We ran r²SCAN on monoclinic SeTe$_{2}$Zn$_{3}$ (Cc, no. 9) and found that its bulk modulus B$_{0}$ is 54 GPa.
We ran r²SCAN+rVV10 on orthorhombic BTa$_{4}$Te$_{8}$ (Pbam, no. 55) and found that its bulk modulus B$_{0}$ is 29 GPa.